DFT results

We ran r2SCAN+rVV10 on MnRb2Se2S (space group P-1, #2) and found that its effective mass of holes at an angle of 2° to [01−1] is 3.5 m₀, its hole effective mass at 12 degrees from the direction perpendicular to the bc plane is 28 m₀ and its effective mass of holes at an angle of 19° to [011] is 37 m₀.
We ran r2SCAN meta-GGA on NaCoNbSe3 (space group P21/m) and found that its hole eff. mass (b direction) is 0.87 m₀, its effective mass of holes at an angle of 3° to [101] is 13 m₀ and its effective mass of holes at an angle of 15° to [10−1] is 42 m₀.
We ran r2SCAN+rVV10 on C16H15CdClN2O2S (space group P-1, #2) and found that its effective hole mass along a direction 6 degrees from the crystallographic b axis is 3.2 m₀, its hole effective mass at 9 degrees from the crystallographic a direction is 10 m₀ and its hole effective mass at 9° from the normal to the ab plane is 26 m₀.
When NpK2I6 (space group R-3, #148) is calculated with r2SCAN+rVV10, the m* of holes parallel to the (001) plane is 9.6 m₀ and the c-axis hole mass mh,c is 9.4 m₀.